{"compound": "α-cristobalite SiO2(101) slab with single (Q3) silanols at a coverage of 4.9 nm⁻²", "system": "Cl atom (in a molecule with no bond to the surface; bonded to Hf; one of 2 alike) of intact adsorbed HfCp2Cl2, θ = 0.61 nm⁻²", "method": "PBEsol ΔSCF on r2SCAN+rVV10 geometries", "remark": "not checked against measurements", "core-level Cl 2p3/2 binding-energy shift (relative to Cl bonded to Hf in gaseous HfCp2Cl2) [eV]": 0.06}
{"compound": "a-InGaZnO (In:Ga:Zn = 1:2:1)", "system": "O atom (neighbours Ga at 1.87 Å (which has 5 O), Ga at 1.88 Å (3 O), In at 2.08 Å (5 O); 2.57 Å from the defect) at an O vacancy (charge 0; the missing O was bonded to 1 In and 2 Ga; nearest metals Ga at 1.6 Å, Ga at 1.6 Å, In at 2.9 Å, Ga at 3.1 Å and Zn at 3.1 Å)", "method": "LAK on r2SCAN geometries", "remark": "such values missed their lab check; a learned potential made the glass", "¹⁷O quadrupolar coupling constant C_Q [MHz]": 3.83, "η (EFG)": 0.21}